Computed values

K2MoCl6 [Fm-3m] / MS2 / magnetic moment 0.22 μB per atom
Na2NiCl4 [I41/amd], +1.5% biaxial strain parallel to (001) / GGA-PBEsol / magnetic moment 0.29 μB per atom
chromium niobate [Cmcm] / GGA-PBE (remark: not the ground state) / magnetic moment 0.50 μB per atom
calcium copper titanate [Im-3], (111)-plane biaxial strain: +1.5%, cell clamped out of plane / GGA-PBEsol / magnetic moment 0.15 μB per atom